{"compound": "rutile TiO₂ supercell (8 formula units) containing 2 oxygen vacancies and 4 In substituting for Ti", "system": "lowest arrangement found, stress-free, space group Imma", "method": "r2SCAN+rVV10", "remark": "not checked against measurements; the rutile cell is probably only metastable", "mean bond distance around In [angstrom]": 2.135, "minimum bond length around In [angstrom]": 2.098, "effective coordination number (ECoN) of In": 5.5, "maximum In displacement from the ideal position [angstrom]": 0.27, "mean bond distance around Ti [angstrom]": 1.879, "minimum bond length around Ti [angstrom]": 1.768}